Computed values

TaNi₄Al₅ (P4/mmm, no. 123), +1.5% isotropic strain within the (001) plane
functional: LDA
density of states within about 0.2 eV of the Fermi level: 0.405 states/eV per atom

PdNiPtSi₂ (Pmc2₁, no. 26), +1.2% isotropic strain within the (100) plane
functional: PBEsol
density of states within about 0.2 eV of the Fermi level: 0.158 states/eV per atom
energy relative to the unstrained cell: 2.401 meV/atom
mean in-plane stress, positive in tension: 2.441 GPa

GeSe (P6₃/mmc, no. 194)
functional: HSE06
density of states within about 0.2 eV of the Fermi level: 0.102 states/eV per atom

Zr₂TiCN₂ (P3m1, no. 156), sheared by +1.2% between the [0001] and [11̄00] axes
functional: MGGAC
density of states within about 0.2 eV of the Fermi level: 0.312 states/eV per atom

Hf5Co (Cmmm), on the lattice of Nb5Co
functional: HSE06
density of states within about 0.2 eV of the Fermi level: 0.673 states/eV per atom

Sc2Au (I4/mmm)
functional: HSE06
density of states within about 0.2 eV of the Fermi level: 0.786 states/eV per atom
mean Fermi velocity: 6.034 10⁵ m/s

Sr₄Au₃Sn (Pmm2, no. 25)
functional: LDA
density of states within about 0.2 eV of the Fermi level: 0.664 states/eV per atom

WPt₅ (P4/mmm, no. 123), 20 GPa
functional: rSCAN
density of states within about 0.2 eV of the Fermi level: 1.045 states/eV per atom